Simulation summary

At the HISS level, a Si vacancy near the interface of SiO2 on 4H-SiC(11-20) (5.3 Å into the 4H-SiC from interface 2, at a site bonded to 4 C) (remark: one site in one model; a metastable level in HSE06; the defect moves or rebonds away from this site; the same calculation in HSE06 missed its lab check) shows a trap energy E$_T$ − E$_V$ for the +1/-1 transition, with E$_V$ of 4H-SiC of 2.11 eV.